Co3Ni2Pd2Cu5 (P4/nmm, No. 129) by r²SCAN (remark: the magnetic order is undecided) → maximum on-site magnetic moment 2.04 Bohr magnetons, magnetic polarization J 0.58 T, absolute DOS spin polarization at EF 55 %, energetic preference for ferromagnetism over the lowest-lying alternative ordering -0.3 meV per magnetic atom
MnFe2Pd (Pmma, No. 51) by r²SCAN → maximum on-site magnetic moment 4.06 Bohr magnetons, magnetic polarization J 2.18 T, absolute DOS spin polarization at EF 45 %, energetic preference for ferromagnetism over the lowest-lying alternative ordering 7 meV per magnetic atom
Mg2MnSc2V3O2(PO4)4(OH)F (P1, No. 1) by r2SCAN+U → maximum on-site magnetic moment 4.10 Bohr magnetons, magnetic polarization J 0.00 T, energetic preference for ferromagnetism over the lowest-lying alternative ordering -45 meV per magnetic atom
V4CuGa3 (P-4m2) by r²SCAN → maximum on-site magnetic moment 1.33 Bohr magnetons, magnetic polarization J 0.00 T, absolute DOS spin polarization at EF 0.00 %, energetic preference for ferromagnetism over the lowest-lying alternative ordering -81.7 meV per magnetic atom
BaFe2TiO6 (Cm, No. 8) by r2SCAN+U (remark: the magnetic order is undecided) → maximum on-site magnetic moment 3.91 Bohr magnetons, magnetic polarization J 0.19 T, energetic preference for ferromagnetism over the lowest-lying alternative ordering -151 meV per magnetic atom
SrCuScF6 (P-1, No. 2) by r²SCAN (remark: the magnetic order is undecided) → maximum on-site magnetic moment 0.76 Bohr magnetons, magnetic polarization J 0.02 T, absolute DOS spin polarization at EF 70 %, energetic preference for ferromagnetism over the lowest-lying alternative ordering 0.0 meV per magnetic atom
Sr3MnO4 (Pmmm, No. 47) by r²SCAN (remark: the magnetic order is undecided) → maximum on-site magnetic moment 2.60 Bohr magnetons, magnetic polarization J 0.00 T, absolute DOS spin polarization at EF 0.00 %, energetic preference for ferromagnetism over the lowest-lying alternative ordering -1 meV per magnetic atom
Mg2MoSe3 (P4/nmm, No. 129) by r2SCAN+rVV10 (remark: the magnetic order is undecided) → maximum on-site magnetic moment 0.17 Bohr magnetons, magnetic polarization J 0.02 T, absolute DOS spin polarization at EF 9 %, energetic preference for ferromagnetism over the lowest-lying alternative ordering 0.0 meV per magnetic atom
Ni9Ge (P4/m) by PBEsol → maximum on-site magnetic moment 0.50 Bohr magnetons, magnetic polarization J 0.35 T, absolute DOS spin polarization at EF 67 %, energetic preference for ferromagnetism over the lowest-lying alternative ordering 7 meV per magnetic atom
Ti6VTc3O20 (I4_1md, No. 109) by r2SCAN+U → maximum on-site magnetic moment 1.61 Bohr magnetons, magnetic polarization J 0.15 T, energetic preference for ferromagnetism over the lowest-lying alternative ordering -50 meV per magnetic atom
NiSc2SbO6 (P-1, No. 2) by r2SCAN+U+rVV10 → maximum on-site magnetic moment 1.70 Bohr magnetons, magnetic polarization J 0.00 T, energetic preference for ferromagnetism over the lowest-lying alternative ordering -8 meV per magnetic atom
ferric fluoride (P4_332, No. 212) by r2SCAN+U → maximum on-site magnetic moment 4.08 Bohr magnetons, magnetic polarization J 0.00 T, energetic preference for ferromagnetism over the lowest-lying alternative ordering -104 meV per magnetic atom [experiment: FeF3 (R-3c): saturation magnetisation = 0.004 T (300 K, weak ferromagnetic moment); FeF3 (pyrochlore, Fd-3m): ordered moment = 3.32 μB (for Fe, neutron diffraction)]
NbWCo2 (R3m) by r²SCAN (remark: the magnetic order is undecided) → maximum on-site magnetic moment 1.87 Bohr magnetons, magnetic polarization J 0.29 T, absolute DOS spin polarization at EF 3 %, energetic preference for ferromagnetism over the lowest-lying alternative ordering -6 meV per magnetic atom
MgTiNb2 (P21/m) by r²SCAN (remark: the magnetic order is undecided) → maximum on-site magnetic moment 0.94 Bohr magnetons, magnetic polarization J 0.03 T, absolute DOS spin polarization at EF 2 %
MnSc2HfSe6 (R3, No. 146) by r2SCAN+rVV10 → maximum on-site magnetic moment 4.35 Bohr magnetons, magnetic polarization J 0.00 T, energetic preference for ferromagnetism over the lowest-lying alternative ordering -5 meV per magnetic atom
GeTcO4 (I4_1md, No. 109) by r²SCAN → maximum on-site magnetic moment 1.61 Bohr magnetons, magnetic polarization J 0.00 T, energetic preference for ferromagnetism over the lowest-lying alternative ordering -135 meV per magnetic atom